DFT results

GaAs (gallium arsenide), gallium-on-arsenic antisite (GaAs), charge +1, spin 3/2, about Td symmetry, nucleus: Ga with 4 As at 2.45 to 2.47 Å, 6.21 Å from the atom with the most spin, mean of 12 alike
functional: DD-PBE0 on HSE06 geometries
remark: the ground state is unsure
net spin on the atom (in its Voronoi cell): 0.019 electrons

amorphous indium gallium oxide with an atomic In:Ga ratio of 1:5, Ga atom (bonded to 4 O; 3.86 Å from the defect) at an O vacancy (charge 0; the missing O was bonded to 3 Ga; nearest metals Ga at 1.5 Å, Ga at 1.6 Å, Ga at 2.2 Å, Ga at 3.5 Å and Ga at 3.9 Å)
functional: r2SCAN meta-GGA
remark: not checked against measurements; a learned potential made the glass; with the core hole its sign may differ
initial-state Ga 1s binding-energy shift (relative to its element's mean in the defect-free film): 0.56 eV
initial-state Ga 1s binding-energy shift (relative to the same atom without the defect): 0.14 eV

bare Mo(110) surface, reaction Mo(C6H6)2 → C12H11Mo* + H* (by C-H scission) at a full inhibitor layer of acetylacetone (enol) (bound by Hacac → C5H7O2* + ½ H2; 3.3 per nm²), surface cell area 1.54 nm²
functional: r2SCAN+rVV10
remark: not checked against measurements; a spectator ligand has slipped on or left its metal; a structure isn't fully relaxed
transition-state energy (relative to the separated reactants): 2.69 eV
shift of the transition-state energy by the inhibitor (inhibited less uninhibited surface, each at its best site): 6.04 eV
reaction energy (from the separated reactants to the adsorbed products): 1.96 eV

reaction Ti(CH3)2Cp2* + H* → Ti(CH3)Cp2* + CH4* on Al-terminated Al3Ti(110)
functional: RPBE//rev-vdW-DF2
remark: this method puts whole depositions too far uphill
reaction energy (each species adsorbed separately): -0.67 eV

amorphous InGaZnO4 of low density (5.24 g/cm³), O atom (bonded to 2 In and 1 Zn; 3.96 Å from the defect) at interstitial H (charge +1; as a hydroxyl; nearest metals Zn at 2.7 Å, Zn at 2.7 Å, Zn at 2.7 Å, Zn at 3.5 Å and In at 3.8 Å)
functional: HSE06 on r2SCAN geometries
remark: such values missed their lab check; a learned potential made the glass
quadrupole coupling C_Q of ¹⁷O: 3.95 MHz

bixbyite indium oxide (space group Ia-3, no. 206), scandium-for-indium substitution (ScIn), In site with C2 symmetry, neutral charge state, defect concentration 1 × 10²⁰ cm⁻³
functional: PBEsol (partly with r2SCAN force constants) + T-matrix and Boltzmann transport
remark: the same calculation in r2SCAN missed its lab check
mean phonon-defect scattering rate from the mass change alone (0.5 THz): 0.0062 ns⁻¹
mean phonon-defect scattering rate from the mass change alone (1 THz): 0.094 ns⁻¹
mean phonon-defect scattering rate from the mass change alone (1.5 THz): 0.46 ns⁻¹
mean phonon-defect scattering rate from the mass change alone (2 THz): 1.4 ns⁻¹
mean phonon-defect scattering rate from the mass change alone (3 THz): 7.1 ns⁻¹
mean phonon-defect scattering rate from the mass change alone (4 THz): 26 ns⁻¹

monoclinic ZrO2 (space group P21/c), Mg on Zr's site, charge -2, no free-carrier scattering, 1e20 defects/cm³
functional: PBEsol (partly with r2SCAN force constants) + T-matrix and Boltzmann transport
remark: the same calculation in r2SCAN missed its lab check on dopants that give free carriers; the host's anharmonic force constants fit less well than usual
mean phonon-defect scattering rate from the mass change alone (1.5 THz): 0.26 ns⁻¹
mean phonon-defect scattering rate from the mass change alone (2 THz): 0.78 ns⁻¹
mean phonon-defect scattering rate from the mass change alone (3 THz): 4.4 ns⁻¹
mean phonon-defect scattering rate from the mass change alone (4 THz): 12 ns⁻¹
mean phonon-defect scattering rate from the mass change alone (6 THz): 52 ns⁻¹
mean phonon-defect scattering rate from the mass change alone (8 THz): 55 ns⁻¹

post-reaction complex of the silylation InCl₃ + SiH₄ → In(SiH₃)Cl₂ + HCl in the gas phase, multiplicity: singlet
functional: r2SCAN-D4//ωB97X-D3(BJ)
remark: not checked against measurements
enthalpy at 298 K relative to the separated reactants: 21.1 kJ/mol

gaseous RuF5
functional: PBE0-D3(BJ)
energy of the broken-symmetry doublet relative to the quartet: 58.3 kJ/mol

tetragonal (P42/nmc) Hf₀.₅Zr₀.₅O₂:Ba with Ba at a cation-site fraction of 3.12% and compensating V_O at an O-site fraction of 1.56%, in-plane lattice fixed to the polar phase's (111) plane at -2% biaxial strain, most stable orientation of this phase, one Zr₁₆Hf₁₅BaO₆₃ special quasirandom structure
functional: DFT (PBEsol)
remark: not checked against measurements; the tetragonal cell is distorted, and is tetragonal only on average
shortest edge of the pseudocubic cell: 5.122 Å
middle edge of the pseudocubic cell: 5.128 Å
longest edge of the pseudocubic cell: 5.208 Å

vapor-phase elimination of atomic Cl from ReCl₄ to give ReCl₃
functional: ωB97M-V//ωB97X-D3(BJ)
remark: not checked against measurements
bond dissociation energy at 0 K: 3.20 eV

perovskite-structured GdScO₃, epitaxial (001) film, -1% in-plane biaxial strain, P21/m symmetry
functional: DFT (PBEsol)
remark: not checked against measurements
lowest zone-center optical phonon (20-atom cell, no LO-TO splitting): 80 cm-1
highest zone-center optical phonon (20-atom cell, no LO-TO splitting): 671 cm-1